DFT results

Nb-Cu compound NbCu5 (R-3c) by DFT (PBE) -> energy of formation 0.14 eV/atom
TaSiC2 (P63mc) by DFT (PBEsol) -> energy of formation 0.10 eV/atom
titanium molybdenum nitride (TiMo3N4) (P2/m) by PET-MAD-S 1.6 (machine-learned potential) -> energy of formation -0.84 eV/atom
hafnium tungsten oxide (HfWO5) (Pmn21) by DFT (PBEsol) (remark: doubtful: it includes the strain energy of another functional's geometry) -> energy of formation -2.67 eV/atom
ordered Ta0.2Nb0.8C (C2/m) by DFT (PBE) -> energy of formation -0.64 eV/atom
Mn3Ir20B6 (Fm-3m) by DFT (PBE) -> energy of formation -0.09 eV/atom
barium lead hafnium oxide (Ba4PbHf5O15) (P4/mmm) by WC (remark: doubtful: it includes the strain energy of another functional's geometry) -> energy of formation -3.23 eV/atom
cadmium copper oxide (CdCu2O3) (I-4m2) by DFT (PBEsol) (remark: doubtful: it includes the strain energy of another functional's geometry) -> energy of formation -0.58 eV/atom